DFT results

compound & space group & case & functional & remark & result \\
\hline
amorphous In-Ga-Zn oxide (In:Ga:Zn = 1:1:4) & - & Zn atom (neighbours O at 1.92, 1.96 and 1.98 Å; H at 1.68 Å; nearest metal Zn at 2.89 Å; 1.68 Å from the defect) at an O vacancy holding one H (charge -1; as H on metal; the missing O was bonded to 1 In and 2 Zn; nearest metals Zn at 1.9 Å, Zn at 1.9 Å, In at 2.5 Å, Zn at 3.0 Å and Ga at 3.1 Å) & DFT-r2SCAN & not checked against measurements; a learned potential made the glass; metals trap two of the electrons, and in HSE06 such forms are almost never as stable as charge +1; includes a lasting rearrangement of the glass; without the cell's charged background, about 0.2 eV higher per unit of positive charge; with the core hole its sign may differ & initial-state Zn 1s binding energy relative to the average for zinc in the defect-free film 0.44 eV; defect-induced initial-state shift in the Zn 1s binding energy of the same atom 0.59 eV \\
MoN & Pnma & Co on Mo's site & optB86b-vdW on r2SCAN geometries & not checked against measurements; the perfect host can distort, which makes this less sure & dissolution energy of Co with elemental bulk Co and Mo as reference states 1.59 eV \\
SiO$_2$-covered Si(001) & - & Si atom (bonded to 4 O at 1.61 to 1.63 Å; 3.0 Å from the defect's centre; 5.3 Å into the amorphous SiO2 from the interface) at a Si dangling bond (backed by three O) (charge 0; spin moment 1 μB; 3.1 Å into the amorphous SiO2 from the interface) in a stack & DFT-HSE06 & one small model of the interface & q$_{IAO}$(Si) in the ground state 1.84 e \\
N(CH$_3$)$_4$⁺-assisted Si–O cleavage by aqueous OH⁻ in the Si(OH)$_2$F-OSiH$_3$ model of SiO$_2$ & - & 3 extra explicit H2O, [preassociated etchant] = 1 M, associative mechanism & r2SCAN-D4/SMD//B3LYP-D4 & this method missed its lab check & relative Gibbs energy of the pre-reactive complex (25 °C, separated reactants as zero) -34.1 kJ/mol; Gibbs free energy of the first transition state (Si-O bond formation and 2 H transfers) relative to the separated reactants at 25 °C 17.2 kJ/mol; Gibbs energy of the addition intermediate at 25 °C measured from the isolated reactants -27.1 kJ/mol; Gibbs energy at 25 °C of the second transition state, where the silicon–oxygen bond breaks, referenced to infinitely separated reactants 5.8 kJ/mol; ΔG of the product complex vs. separated reactants (25 °C) -42.9 kJ/mol \\
free-standing (112)-oriented anatase TiO$_2$ film (I41/amd, 3 cation layers thick) & - & without adsorbed species & r2SCAN+rVV10 & not checked against measurements & layer-averaged bond length for cation layer 1 (layer 1 outermost, both faces averaged) 1.856 Å; layer-averaged bond length for cation layer 2 (layer 1 outermost, both faces averaged) 1.933 Å \\
anatase TiO$_2$:Ga,Ta (1 Ga and 1 Ta at Ti sites, 16-formula-unit cell) & - & lowest-energy atomic arrangement found, Pmm2 after optimization at zero stress, referred to ideal anatase axes a ≤ b & DFT (LDA) & not checked against measurements; includes local shifts around the defects & average Ti polar off-centering along a 0.000 Å; mean polar off-centring of titanium along the b axis 0.000 Å; c component of the average Ti polar displacement 0.002 Å; ionic polarisation (point-charge model, formal valences) 0.3 μC/cm2 \\
non-crystalline Al$_3$O$_3$N & - & reaction Al-O + H2O → Al-OH + H-O of one molecule with one Al-O bond, at one Al–O bond (1.74 Å) chosen for its low-lying transition state, where the attacked Al has 3 O and 1 N neighbors and the leaving O has 3 Al, at 117° and 126° to the bond & r2SCAN on r2SCAN+rVV10 geometries & barely checked against measurements; a learned potential made the glass; other bonds change too; probably about 0.2 eV too low, to judge by coupled cluster on molecules; the search is unsure in glasses with a metal; the attacked bond doesn't fully break & E(TS) − E(free molecule) − E(empty glass) 0.51 eV \\
Heusler Zn$_2$AuAg & - & at the r2SCAN equilibrium geometry & r2SCAN + Boltzmann transport with a constant mean free path & not checked against measurements & orbital magnetoresistance with the field perpendicular to the current (three-axis average, field × mean free path = 100 T nm) 0.54 %; orbital magnetoresistance with the field perpendicular to the current (three-axis average, field × mean free path = 1000 T nm) 19 %; orbital magnetoresistance with field parallel to current (average of three axes, B times mean free path = 100 T nm) 0.24 %; orbital magnetoresistance with field parallel to current (average of three axes, B times mean free path = 1000 T nm) 9.5 % \\
Re_Mo defect in a free-standing MoSi$_2$N$_4$ monolayer & - & - & DFT-HSE06 & a shallow level, mostly set by the cell's size; depends on the cell's size; such values missed their lab check & ε(+1/0) − E$_v$ 1.73 eV; E$_c$ − ε(+1/0) 0.56 eV; defect level ε(+1/0) with respect to the vacuum level -4.07 eV \\
gas-phase reaction GaH2(vinyl) → GaH2 + vinyl & - & - & a collision-limit estimate on CCSD(T)//PBE0-D3(BJ) & not checked against measurements & upper limit of log10 k∞ (k∞ in s⁻¹) at 200 °C -21.2; upper limit of log10 k∞ (k∞ in s⁻¹) at 300 °C -14.3; upper limit of log10 k∞ (k∞ in s⁻¹) at 400 °C -9.5 \\
the reaction cyclo[CH(O)CH2CHCHCHCH]* + O* → cyclo[CCH2CH(O)CHCHCH]* + OH* on Mo(110) & - & - & harmonic transition-state theory on RPBE//rev-vdW-DF2 & - & log10 k$_{fwd}$ (s⁻¹ per site, unit coverages) at 200 °C -2.2; log10 k$_{fwd}$ (s⁻¹ per site, unit coverages) at 300 °C 0.5; log10 k$_{fwd}$ (s⁻¹ per site, unit coverages) at 400 °C 2.4; log10 of the reverse rate constant in s⁻¹ at 300 °C, per site at unit coverages 7.0 \\
low-density amorphous InGaZnO$_4$ (4.75 g/cm³) & - & O vacancy holding one H (charge 0; as H on metal; the missing O was bonded to 2 In and 1 Ga; nearest metals Ga at 1.7 Å, In at 1.9 Å, Ga at 3.3 Å, In at 3.4 Å and Zn at 3.7 Å) & HSE06 on r2SCAN geometries & not checked against measurements; a learned potential made the glass; this form is never the stable one in HSE06 & rms EPR linewidth ΔB$_{rms}$ (whole pattern, In, Ga and H hyperfine structure) 689.7 mT; second-moment width √M$_2$ of the full In, Ga and H ESR hyperfine envelope omitting the nucleus with the largest share of M$_2$ 25.6 mT; spin participation ratio (as a fraction of a cell of about 170 atoms) 0.018 \\